Calculated properties

Au2 Mg1 Y1 Zn2 (space group P-3m1, trigonal) | revTPSS | heat of formation -0.53 eV/atom
Mo1 Si2 Ti3 (space group P4/mmm, tetragonal) | DFT-LDA (remark: doubtful: it includes the strain energy of another functional's geometry) | heat of formation -0.49 eV/atom